DFT results

Calculations on Al on N's site in a stack of monoclinic ZrO₂(010) between TiN(001) electrodes (at interface 1, 2.4 Å from the electrode's outer plane, bonded to 5 Ti, 9.2×10¹³ per cm²) with LAK (remark: one site in one model; the defect moves or rebonds away from this site; includes another atom's leaving its site) yield a net Bader charge of the Al atom of 2.54 e. Calculations on the elementary step BH₃* → BH₂* + H* on Br-covered Mo(110) with 6.2 preadsorbed Br atoms per nm² (cell cross-section 1.12 nm^2) with RPBE//rev-vdW-DF2 (remark: any barrier to entering the layer is left out) yield an apparent activation barrier, referenced to the gas-phase reactant of -1.49 eV. Calculations on a Ruᵢ center in N1 W1 [Pm-3m] with RPBE on r2SCAN geometries (remark: not checked against measurements) yield an impurity formation energy of Ru with μ_Ru = E_bulk(Ru) of 1.94 eV. Calculations on the third transition state in the aqueous cleavage of the Si-O bond of Si(OH)3-OAl(OH)3⁻ (a cluster model of a silicate of Al) by OH⁻ (3 further explicit waters, etchant at 1 mol/L, associative path; at this point: Si-O breaks) with B3LYP-D4/C-PCM (remark: continuum solvation is poor at so high a charge) yield a r(Si–O_leaving) of 2.221 Å and an imaginary frequency magnitude of 119 cm^-1. With ωB97M-V/C-PCM//B3LYP-D4, we obtain for the aqueous cleavage of the Si-O bond of SiF3-OAs(OH)2 (a cluster model of arsenic-doped oxide) by HF with H3O⁺ (associative route in 1 M pre-associated etchant with 3 extra explicit solvent waters) (remark: this method missed its lab check; the change with temperature is unreliable) a log10 k (Eyring, per bond, k in s⁻¹, 80 °C, 1 M preassociated etchant) of 4.9. With r2SCAN meta-GGA, we obtain for F at a vacancy trap on the Si sublattice of Si2 Ti1 [Cmcm] (symmetry-distinct Si site of lowest energy, 3 F–Ti and 3 F–Si contacts) (remark: not checked against measurements) a vacancy trapping energy of interstitial fluorine neglecting zero-point energy (positive when trapping is favorable) of 2.38 eV and an E_b of interstitial F to the vacancy (with ZPE, E_b > 0 for attraction) of 2.40 eV. Calculations on tetragonal (P42/nmc) ZrO2 with Er on 6.25% of the cation sites and compensating vacancies on 1.56% of the O sites (clamped to the polar phase's (111) plane at +2% biaxial strain, in its own lowest orientation, one quasi-random Zr30Er2O63 cell) with GGA-PBEsol (remark: not checked against measurements; the tetragonal cell is distorted, and is tetragonal only on average) yield a direction-averaged optical permittivity of 5.41. Calculations on the reaction Ru(acac)* → Ru(CH3C(O)CHC(CH2)O)* + H* on Ru(0001) (acac: acetylacetonate) with r2SCAN+rVV10//rev-vdW-DF2 (remark: the same calculation in rev-vdW-DF2 missed its lab check) yield an E_TS − E_IS, with the adsorbed reactant as initial state of 0.08 eV.